La3Ga5NbO14 (C2) / r2SCAN shifted to the HSE06 gap / refractive index at long wavelengths 1.97 / electronic permittivity 3.88 / refractive index at 589 nm 2.14 / birefringence at long wavelengths 0.108 / birefringence at 589 nm 0.437 / onset of direct absorption at 1 per μm 2.23 eV